First-principles data

at 0 K, r2SCAN run on SrYAlTiO6 in R3 finished: largest linear electro-optic coefficient at constant strain = 8.61 pm/V, constant-strain EO figure of merit n³r in the most favorable direction = 79.8 pm/V, largest clamped electro-optic figure of merit n³r/ε with ε along the field = 2.65 pm/V
at 0 K, r2SCAN+rVV10 run on KBa2InTe3 in R3m finished: largest linear electro-optic coefficient at constant strain = 12.12 pm/V, largest product of refractive index cubed and clamped Pockels coefficient = 157.0 pm/V, maximum clamped electro-optic figure of merit n³r/ε (ε along the field) = 16.86 pm/V
at 0 K, r2SCAN run on InGaSe5 in Cc finished: largest linear electro-optic coefficient at constant strain = 13.81 pm/V, largest product of refractive index cubed and clamped Pockels coefficient = 312.1 pm/V, largest clamped electro-optic figure of merit n³r/ε with ε along the field = 21.54 pm/V
at 0 K, r2SCAN run on Ag2ZnI4 in I-4 finished: largest linear electro-optic coefficient at constant strain = 5.66 pm/V, largest product of refractive index cubed and clamped Pockels coefficient = 52.7 pm/V, largest clamped electro-optic figure of merit n³r/ε with ε along the field = 8.05 pm/V